Computed values

formula, symmetry, functional, real relative permittivity (n² − k²) at 633 nm, dielectric loss factor ε″ at 633 nm wavelength
MgZrCoRh, P4mm, r²SCAN, 0.95, 18
Sr2AuAl, P21/m, r²SCAN, -6.1, 8.5